orthorhombic lithium magnesium nitride, (201) face; r2SCAN meta-GGA; E_surf: 1.02 J/m^2
CaMgGe in Pnma, orthorhombic, (100) face; r2SCAN meta-GGA; E_surf: 0.88 J/m^2
Nb3S4 in P6_3/m, hexagonal, (12-30) face; r2SCAN+rVV10; E_surf: 1.13 J/m^2
TmNiSb in F-43m, (110) surface, no spin; r2SCAN meta-GGA; E_surf: 1.45 J/m^2